Simulation summary

The reaction Ru(dmbd)(CO)3 → RuC9H10O3(NH2)* (in which the surface's Si-N bond parts, with what it took from the surface in brackets; Ru(dmbd)(CO)3 = tricarbonyl(2,3-dimethylbutadiene)ruthenium) at a full inhibitor layer of butanal (bound by butanal → C4H8O*; 0.9 per nm²) on amorphous Si3N4 surface with 4.3 NH2 nm⁻² and 4.3 NH nm⁻² (lateral cell area: 1.16 nm²) was studied in r2SCAN+rVV10 (remark: one patch of a glass that a learned potential made; the slab has a lower form), where its interatomic distance between the reacting oxygen and silicon atoms at the transition state equals 1.74 Å, its interatomic distance between the reacting carbon and nitrogen atoms at the transition state equals 1.31 Å and its interatomic distance between the reacting silicon and nitrogen atoms at the transition state equals 2.30 Å.